{"formula": "amorphous In-Zn oxide (In:Zn = 1:1)", "case": "O atom (bonded to 4 In; 2.89 Å from the defect) at an O vacancy holding two H (charge +2; as one H on metal and a hydroxyl; the missing O was bonded to 4 In; nearest metals In at 2.0 Å, In at 2.1 Å, In at 2.4 Å, In at 2.6 Å and In at 3.5 Å)", "xc": "r²SCAN", "remark": "not checked against measurements; a learned potential made the glass; without the cell's charged background, about 0.2 eV higher per unit of positive charge; with the core hole its sign may differ", "initial-state oxygen 1s core-electron binding energy minus its mean value in the film without defects [eV]": -0.05, "initial-state ΔBE(O 1s) vs. the same atom without the defect [eV]": -0.02}
{"formula": "amorphous form of Ga2O3", "case": "O atom (bonded to 3 Ga; 2.41 Å from the defect) at interstitial H (charge -1; as H on metal; nearest metals Ga at 1.6 Å, Ga at 2.0 Å, Ga at 2.7 Å, Ga at 2.8 Å and Ga at 3.2 Å)", "xc": "r²SCAN", "remark": "not checked against measurements; a learned potential made the glass; usually not the lowest form at this charge; without the cell's charged background, about 0.2 eV higher per unit of positive charge; with the core hole its sign may differ", "initial-state oxygen 1s core-electron binding energy minus its mean value in the film without defects [eV]": -0.03, "initial-state ΔBE(O 1s) vs. the same atom without the defect [eV]": -0.29}
{"formula": "amorphous gallium-zinc oxide (1:2 Ga:Zn)", "case": "O atom (bonded to 1 Ga and 3 Zn; 2.95 Å from the defect) at interstitial H (charge -1; as H on metal; nearest metals Zn at 1.6 Å, Zn at 1.7 Å, Zn at 2.9 Å, Ga at 3.0 Å and Zn at 3.2 Å)", "xc": "r²SCAN", "remark": "not checked against measurements; a learned potential made the glass; usually not the lowest form at this charge; without the cell's charged background, about 0.2 eV higher per unit of positive charge; with the core hole its sign may differ", "initial-state oxygen 1s core-electron binding energy minus its mean value in the film without defects [eV]": 0.22, "initial-state ΔBE(O 1s) vs. the same atom without the defect [eV]": -0.19}
{"formula": "low-density a-InGaZnO4 model with ρ = 5.24 g·cm⁻³", "case": "O atom (bonded to 3 In and 1 Ga; 3.30 Å from the defect) at an O vacancy (charge 0; the missing O was bonded to 2 Ga and 1 Zn; nearest metals Zn at 1.5 Å, Ga at 1.5 Å, Ga at 2.6 Å, In at 3.3 Å and In at 3.8 Å)", "xc": "r²SCAN", "remark": "not checked against measurements; a learned potential made the glass; includes a lasting rearrangement of the glass; with the core hole its sign may differ", "initial-state oxygen 1s core-electron binding energy minus its mean value in the film without defects [eV]": 0.27, "initial-state ΔBE(O 1s) vs. the same atom without the defect [eV]": -0.09}
{"formula": "amorphous In-Ga-Zn oxide (In:Ga:Zn = 1:1:2)", "case": "O atom (bonded to 1 In and 3 Zn; 3.86 Å from the defect) at interstitial H (charge +1; as a hydroxyl; nearest metals Ga at 2.4 Å, Zn at 2.5 Å, Zn at 2.6 Å, Zn at 2.8 Å and Ga at 2.9 Å)", "xc": "r²SCAN", "remark": "not checked against measurements; a learned potential made the glass; without the cell's charged background, about 0.2 eV higher per unit of positive charge; with the core hole its sign may differ", "initial-state oxygen 1s core-electron binding energy minus its mean value in the film without defects [eV]": 0.25, "initial-state ΔBE(O 1s) vs. the same atom without the defect [eV]": 0.09}
{"formula": "amorphous indium-gallium oxide (1:1 In:Ga)", "case": "O atom (bonded to 1 In and 3 Ga; 2.67 Å from the defect) at interstitial H (charge +1; as a hydroxyl; nearest metals Ga at 2.4 Å, Ga at 2.5 Å, In at 2.5 Å, In at 2.6 Å and Ga at 3.1 Å)", "xc": "r²SCAN", "remark": "not checked against measurements; a learned potential made the glass; without the cell's charged background, about 0.2 eV higher per unit of positive charge; with the core hole its sign may differ", "initial-state oxygen 1s core-electron binding energy minus its mean value in the film without defects [eV]": 0.28, "initial-state ΔBE(O 1s) vs. the same atom without the defect [eV]": 0.08}
{"formula": "amorphous In-Ga-Zn oxide (In:Ga:Zn = 1:2:1)", "case": "O atom (bonded to 2 In and 2 Ga; 2.99 Å from the defect) at interstitial H (charge +1; as a hydroxyl; nearest metals In at 2.5 Å, Ga at 2.5 Å, In at 2.6 Å, Ga at 3.0 Å and Ga at 3.0 Å)", "xc": "r²SCAN", "remark": "not checked against measurements; a learned potential made the glass; includes a lasting rearrangement of the glass; without the cell's charged background, about 0.2 eV higher per unit of positive charge; with the core hole its sign may differ", "initial-state oxygen 1s core-electron binding energy minus its mean value in the film without defects [eV]": 0.46, "initial-state ΔBE(O 1s) vs. the same atom without the defect [eV]": 0.18}
{"formula": "amorphous In-Zn oxide (In:Zn = 1:2)", "case": "O atom (bonded to 2 In and 2 Zn; 2.80 Å from the defect) at an O vacancy holding one H (charge +1; as H on metal; the missing O was bonded to 2 In and 2 Zn; nearest metals Zn at 2.0 Å, Zn at 2.1 Å, In at 2.1 Å, In at 2.4 Å and Zn at 3.4 Å)", "xc": "r²SCAN", "remark": "not checked against measurements; a learned potential made the glass; without the cell's charged background, about 0.2 eV higher per unit of positive charge; with the core hole its sign may differ", "initial-state oxygen 1s core-electron binding energy minus its mean value in the film without defects [eV]": -0.35, "initial-state ΔBE(O 1s) vs. the same atom without the defect [eV]": 0.19}
{"formula": "amorphous oxide with a metal composition of In:Ga:Zn = 2:2:1", "case": "O atom (bonded to 3 Ga; 3.39 Å from the defect) at interstitial H (charge -1; as a hydroxyl; nearest metals Ga at 2.4 Å, In at 2.6 Å, In at 2.7 Å, In at 3.2 Å and In at 3.2 Å)", "xc": "r²SCAN", "remark": "not checked against measurements; a learned potential made the glass; metals trap two of the electrons, and in HSE06 such forms are almost never as stable as charge +1; includes a lasting rearrangement of the glass; without the cell's charged background, about 0.2 eV higher per unit of positive charge; with the core hole its sign may differ", "initial-state oxygen 1s core-electron binding energy minus its mean value in the film without defects [eV]": 0.63, "initial-state ΔBE(O 1s) vs. the same atom without the defect [eV]": 0.03}
{"formula": "amorphous oxide with a metal composition of In:Ga:Zn = 2:1:1", "case": "O atom (bonded to 1 In and 2 Ga; 1.80 Å from the defect) at interstitial H (charge +1; as a hydroxyl; nearest metals In at 2.6 Å, Ga at 2.6 Å, In at 2.6 Å, Ga at 2.6 Å and In at 2.9 Å)", "xc": "r²SCAN", "remark": "not checked against measurements; a learned potential made the glass; includes a lasting rearrangement of the glass; without the cell's charged background, about 0.2 eV higher per unit of positive charge; with the core hole its sign may differ", "initial-state oxygen 1s core-electron binding energy minus its mean value in the film without defects [eV]": -0.06, "initial-state ΔBE(O 1s) vs. the same atom without the defect [eV]": -0.25}
{"formula": "amorphous indium-gallium oxide (1:2 In:Ga)", "case": "O atom (bonded to 3 Ga; 3.81 Å from the defect) (the higher in shift of 2 such) at an O vacancy holding two H (charge 0; as two H on metals; the missing O was bonded to 4 Ga; nearest metals Ga at 1.6 Å, Ga at 2.1 Å, Ga at 2.3 Å, Ga at 2.3 Å and Ga at 3.2 Å)", "xc": "r²SCAN", "remark": "not checked against measurements; a learned potential made the glass; with the core hole its sign may differ", "initial-state oxygen 1s core-electron binding energy minus its mean value in the film without defects [eV]": 0.27, "initial-state ΔBE(O 1s) vs. the same atom without the defect [eV]": -0.22}
{"formula": "amorphous oxide with a metal composition of In:Ga:Zn = 3:1:2", "case": "O atom (bonded to 1 In, 1 Ga and 1 Zn; 3.05 Å from the defect) at an O vacancy (charge 0; the missing O was bonded to 1 In and 3 Zn; nearest metals In at 1.7 Å, Zn at 2.0 Å, Zn at 2.3 Å, Zn at 2.5 Å and Zn at 3.4 Å)", "xc": "r²SCAN", "remark": "not checked against measurements; a learned potential made the glass; it may ionize in a larger cell; with the core hole its sign may differ", "initial-state oxygen 1s core-electron binding energy minus its mean value in the film without defects [eV]": 0.18, "initial-state ΔBE(O 1s) vs. the same atom without the defect [eV]": 0.26}
{"formula": "amorphous In-Ga-Zn oxide (In:Ga:Zn = 1:3:2)", "case": "O atom (bonded to 1 In, 1 Ga and 2 Zn; 2.69 Å from the defect) at an O vacancy (charge +2; the missing O was bonded to 1 In and 2 Ga; nearest metals Ga at 2.2 Å, In at 2.6 Å, Ga at 3.0 Å, Zn at 3.4 Å and In at 3.5 Å)", "xc": "r²SCAN", "remark": "not checked against measurements; a learned potential made the glass; includes a lasting rearrangement of the glass; without the cell's charged background, about 0.2 eV higher per unit of positive charge; with the core hole its sign may differ", "initial-state oxygen 1s core-electron binding energy minus its mean value in the film without defects [eV]": 0.72, "initial-state ΔBE(O 1s) vs. the same atom without the defect [eV]": 0.16}
{"formula": "amorphous oxide with a metal composition of In:Ga:Zn = 1:3:6", "case": "O atom (bonded to 1 Ga and 2 Zn; 2.18 Å from the defect) at interstitial H (charge -1; as a hydroxyl; nearest metals Zn at 2.4 Å, Zn at 2.4 Å, In at 2.6 Å, Zn at 2.7 Å and Zn at 2.7 Å)", "xc": "r²SCAN", "remark": "not checked against measurements; a learned potential made the glass; metals trap two of the electrons, and in HSE06 such forms are almost never as stable as charge +1; without the cell's charged background, about 0.2 eV higher per unit of positive charge; with the core hole its sign may differ", "initial-state oxygen 1s core-electron binding energy minus its mean value in the film without defects [eV]": -0.28, "initial-state ΔBE(O 1s) vs. the same atom without the defect [eV]": 0.09}
{"formula": "amorphous form of In2O3", "case": "O atom (neighbours In at 2.07 Å (which has 5 O), In at 2.08 Å (6 O), In at 2.10 Å (5 O); 2.94 Å from the defect) at an O vacancy (charge +2; the missing O was bonded to 3 In; nearest metals In at 2.4 Å, In at 2.6 Å, In at 2.8 Å, In at 3.8 Å and In at 3.9 Å)", "xc": "r²SCAN", "remark": "not checked against measurements; a learned potential made the glass; without the cell's charged background, about 0.2 eV higher per unit of positive charge; with the core hole its sign may differ", "initial-state oxygen 1s core-electron binding energy minus its mean value in the film without defects [eV]": 0.01, "initial-state ΔBE(O 1s) vs. the same atom without the defect [eV]": 0.42}
{"formula": "amorphous gallium-zinc oxide (2:1 Ga:Zn)", "case": "O vacancy holding one H (charge +1)", "xc": "r²SCAN", "remark": "not checked against measurements; a learned potential made the glass; without the cell's charged background, about 0.2 eV higher per unit of positive charge; with the core hole its sign may differ; some sites include a lasting rearrangement of the glass", "initial-state O 1s binding energy shift (averaged over O atoms within 4 Å of the defect, relative to the same atoms in the defect-free structure, mean of 6 sites) [eV]": 0.05, "O 1s core-level shift ΔEB in the initial-state approximation, averaged over all O within 4 Å of the defect and referenced to those atoms without the defect (lowest value among 6 sites) [eV]": -0.19, "initial-state ΔEB(O 1s) (mean for the defect's O neighbors within 4 Å, referenced to the same atoms in the defect-free cell, highest of 6 sites) [eV]": 0.22}